Calculated properties

According to ωB97M(2) with measured sublimation enthalpies, the reaction Co(iPr-amd)2(g) + 12 O2(g) → Co(s) + 12 CO2(g) + 4 HCN(g) + 15 H2(g) (iPr-amd: N,N'-diisopropylacetamidinate) (remark: the same calculation in ωB97M-V missed its lab check) has a reaction enthalpy at 298 K of -40.84 eV.
According to HSE06, an As–C defect pair (As(Si)–C(O)) in quartz (silica) (space group P3221) (net magnetization 0 μB (q = -1), 1 μB (q = -2), metastable geometry for q = -1) (remark: it has rearranged away from the named sites; one charge is never the lowest (negative U); the pair isn't bound at some charges) has a transition level above valence band (-1/-2) of 6.98 eV and a transition level below conduction band (-1/-2) of 0.85 eV.